First-principles data

Task: estimate the LAK on r²SCAN geometries result for an In atom (neighbours O at 2.03, 2.08, 2.09 and 2.13 Å; nearest metal Zn at 3.26 Å; 5.42 Å from the defect) at an O vacancy holding one H (charge 0; as H on metal; the missing O was bonded to 2 In, 1 Ga and 1 Zn; nearest metals In at 1.9 Å, In at 2.5 Å, Zn at 2.6 Å, Ga at 2.9 Å and Zn at 3.4 Å) in amorphous InGaZnO4 of low density (4.75 g/cm³) (remark: a learned potential made the glass; it may ionize in a larger cell; this form is never the stable one in HSE06).
Answer: s-projected atomic spin population (PAW sphere) 0.005 electrons, l = 1 projected spin population in the atom's PAW augmentation sphere 0.001 electrons and local d spin magnetization in the PAW sphere 0.000 electrons

Q: What does DFT (r2SCAN) give for an In atom (neighbours O at 2.05, 2.06, 2.12, 2.22 and 2.22 Å; nearest metal Zn at 3.11 Å; 2.44 Å from the defect) at an O vacancy with one H 2.8 Å away (charge 0; as H on metal; the missing O was bonded to 2 In and 1 Ga; the metals nearest to the vacant site are Ga at 1.8 Å, Ga at 2.3 Å, In at 2.4 Å, Zn at 2.5 Å and In at 2.9 Å) in amorphous In-Ga-Zn oxide (In:Ga:Zn = 4:2:3) (remark: a learned potential made the glass; it may ionize in a larger cell; this form is never the stable one in HSE06)?
A: The s-projected atomic spin population (PAW sphere) is -0.001 electrons, the l = 1 projected spin population in the atom's PAW augmentation sphere is -0.001 electrons and the local d spin magnetization in the PAW sphere is 0.001 electrons.